{"formula": "GGG (Gd₃Ga₅O₁₂)", "case": "at 600 K", "xc": "r2SCAN", "lattice thermal conductivity including grain-boundary scattering (100 nm grains) [W/(m K)]": 2.4, "isochoric heat capacity per unit volume [MJ/(m³ K)]": 3.25, "mode-heat-capacity-weighted average anharmonic linewidth as a percentage of frequency": 4.1, "3rd-order/2nd-order force ratio in percent for thermal displacements with classical statistics": 21}
{"formula": "quadruple perovskite GdCu₃Fe₄O₁₂", "case": "at 300 K", "xc": "r2SCAN+U", "lattice thermal conductivity including grain-boundary scattering (100 nm grains) [W/(m K)]": 3.7, "isochoric heat capacity per unit volume [MJ/(m³ K)]": 3.16, "mode-heat-capacity-weighted average anharmonic linewidth as a percentage of frequency": 2.1, "3rd-order/2nd-order force ratio in percent for thermal displacements with classical statistics": 14}